DFT results

| compound | symmetry | method | worst-axis ρ<sub>0λ</sub> [×10⁻¹⁶ Ω m²] |
|---|---|---|---|
| La2Pd3Ge4Si | P-4m2 | r²SCAN | 35.9 |
| Ca<sub>2</sub>RuIrSi<sub>2</sub> | P-4m2, no. 115 | r²SCAN | 37.8 |
| La<sub>2</sub>AgAl<sub>5</sub> | Cmcm, no. 63 | r²SCAN | 51.4 |
| ScTa<sub>4</sub>B<sub>6</sub> | Cmmm, no. 65 | r²SCAN | 34.8 |